[HSE06] β-Si3N4, N-on-Si antisite defect, charge 0, spin 1/2, about C1 symmetry, nucleus: N with 1 N at 1.41 Å and 2 Si at 1.79 to 1.82 Å, 1.41 Å from the atom with the most spin: ¹⁴N isotropic hyperfine coupling constant = 5.25 MHz, ¹⁴N dipolar HFCC A_dip (A∥ = A_iso + 2A_dip) = 7.95 MHz, ¹⁴N NQCC = 5.63 MHz, asymmetry parameter η = 0.62, net spin within the atom's Voronoi cell = 0.135 electrons, spin-up minus spin-down s occupation in the atom's PAW sphere = 0.003 electrons